Calculated properties

compound & symmetry & case & functional & result \\
\hline
Cl1 Rh1 Te1 & C2/m & applied [001]–[010] shear of +1.2% & r2SCAN+rVV10 & directionally averaged hole effective mass (harmonic mean) 1.340 mₑ \\
O6 Sb1 Sr1 Ta1 & P312 & - & r2SCAN meta-GGA & m_e* 0.59 mₑ \\